Computed values

Hf2NbCN2 [Immm]
functional: PBE
remark: doubtful: it includes the strain energy of another functional's geometry
formation energy per atom: -1.33 eV/atom

Li2TaNbO6 [C2]
functional: LDA
remark: doubtful: it includes the strain energy of another functional's geometry
formation energy per atom: -2.90 eV/atom

TaNbN2 [Ama2]
functional: PBE
formation energy per atom: -1.17 eV/atom

BaCaHf2O6 [P4mm], P4mm-type order, 67% pairs of dissimilar atoms
functional: r2SCAN
remark: doubtful: it includes the strain energy of another functional's geometry
formation energy per atom: -3.67 eV/atom

CdHgZnTe3 [P3m1]
functional: PBEsol
remark: doubtful: it includes the strain energy of another functional's geometry
formation energy per atom: -0.26 eV/atom

Cd3MgZn2O6 [P31m]
functional: MACE-MPA-0 (machine-learned potential)
formation energy per atom: -1.52 eV/atom

CdSiSbCl [P3m1]
functional: rev-vdW-DF2
formation energy per atom: 0.01 eV/atom

W2B [I4/mcm]
functional: PBEsol
formation energy per atom: -0.30 eV/atom
measured: formation enthalpy -65.3 kJ/mol (tetragonal C16 CuAl2-type, 298 K)

ScY2AlN4 [Cmmm]
functional: PET-OMAD-S (machine-learned potential)
formation energy per atom: -1.55 eV/atom

Zn2SnGeO6 [R3]
functional: r2SCAN
formation energy per atom: -1.71 eV/atom

Na3SbO3 [I-43m]
functional: LDA
remark: doubtful: it includes the strain energy of another functional's geometry
formation energy per atom: -1.76 eV/atom

cubic strontium molybdate(IV) [Pm-3m]
functional: r2SCAN
remark: doubtful: it includes the strain energy of another functional's geometry
formation energy per atom: -2.65 eV/atom
measured: formation enthalpy -306 kcal/mol, or -2.65 eV/atom (298 K)

B2 MgSc [Pm-3m], started as Pmma
functional: PET-OMat-S (machine-learned potential)
formation energy per atom: -0.04 eV/atom

Al3PAs2 [P3m1]
functional: MACE-MPA-0 (machine-learned potential)
formation energy per atom: -0.53 eV/atom

HfZrSi2O8 [I-4]
functional: LAK
remark: doubtful: it includes the strain energy of another functional's geometry
formation energy per atom: -3.42 eV/atom

ordered Ga0.8Al0.2As [I-4]
functional: PBEsol
formation energy per atom: -0.34 eV/atom

Na3F2Cl [C2/c]
functional: r2SCAN
formation energy per atom: -2.58 eV/atom

Au3Ag5Sn8 [Pm]
functional: LDA+SOC
remark: doubtful: it includes the strain energy of another functional's geometry
formation energy per atom: -0.09 eV/atom

LiSn2B4 [Amm2]
functional: LDA
formation energy per atom: 0.57 eV/atom

Ge4Si3C [Pm]
functional: rev-vdW-DF2
formation energy per atom: 0.31 eV/atom

TiSiGe [F222]
functional: r2SCAN
formation energy per atom: -0.43 eV/atom

Ti4WCN4 [Imm2]
functional: SevenNet-0 (machine-learned potential)
formation energy per atom: -1.30 eV/atom

CdSc2O4 [Fd-3m]
functional: SevenNet-0+D3(BJ) (machine-learned potential)
formation energy per atom: -2.94 eV/atom

Fe3Cu3Sb2 [P-4m2]
functional: PBEsol
formation energy per atom: 0.16 eV/atom

InGaAl2Sb4 [P3m1], P3m1 order with 10% unlike pairs
functional: MACE-MPA-0 (machine-learned potential)
formation energy per atom: -0.14 eV/atom

SrAl2TiO6 [P4/mmm]
functional: AM05
remark: doubtful: it includes the strain energy of another functional's geometry
formation energy per atom: -2.79 eV/atom

Ba2SnTiO6 [P4/mmm], P4/mmm starting geometry
functional: PBE
formation energy per atom: -2.63 eV/atom

Ti4H5 [P-42m]
functional: PBE
formation energy per atom: -0.40 eV/atom

ZrHfCN [R3m]
functional: PET-OMAD-S (machine-learned potential)
formation energy per atom: -1.54 eV/atom

Mn2OSe [P-4m2]
functional: PBEsol
formation energy per atom: -0.90 eV/atom

SbFeO3 [P4mm]
functional: vdW-DF-cx
remark: doubtful: it includes the strain energy of another functional's geometry
formation energy per atom: -1.31 eV/atom

Mg4VN4 [P-43m]
functional: PBE
remark: doubtful: it includes the strain energy of another functional's geometry
formation energy per atom: -0.33 eV/atom